DFT results

| compound | space group | case | method | result |
|---|---|---|---|---|
| AsMnOSc(100) slab | #129 | terminated by AsMnOSc over AsMnOSc | r2SCAN meta-GGA | sphere-integrated magnetic moment of the topmost manganese atoms 3.90 Bohr magnetons |
| cubic perovskite rubidium manganese trichloride(210) slab | - | terminated by half a plane of RbCl over MnCl2 | r2SCAN+U | sphere-integrated magnetic moment of the topmost manganese atoms 4.25 Bohr magnetons |
| CrP4 (chromium tetraphosphide) | #15 | (110) surface plane, terminated by half a plane of P over P | r2SCAN meta-GGA | sphere-integrated magnetic moment of the topmost chromium atoms 2.44 Bohr magnetons |
| Se4V5(100) slab | #12 | terminated by Se over V | r2SCAN meta-GGA | sphere-integrated magnetic moment of the topmost vanadium atoms 2.25 Bohr magnetons |
| ZrFe2Si2 | I4/mmm | (101) surface, ending in Si over Fe | r2SCAN meta-GGA | sphere-integrated magnetic moment of the topmost iron atoms 2.60 Bohr magnetons |
| CoFe7(011) slab | #71 | terminated by half a plane of Fe over Fe, Fe, Fe and Co | r2SCAN meta-GGA | sphere-integrated magnetic moment of the topmost iron atoms 3.12 Bohr magnetons; sphere-integrated magnetic moment of the topmost cobalt atoms 1.92 Bohr magnetons |
| Cr2Te4Ti(20-1) slab | #12 | terminated by Te over Cr | r2SCAN+rVV10 | sphere-integrated magnetic moment of the topmost chromium atoms 3.49 Bohr magnetons; sphere-integrated magnetic moment of the topmost titanium atoms 1.10 Bohr magnetons |
| Sr3ScCrO6 | R-3c | (11-20) surface, ending in 2 Sr over 2 O | r2SCAN+U | sphere-integrated magnetic moment of the topmost chromium atoms 2.36 Bohr magnetons |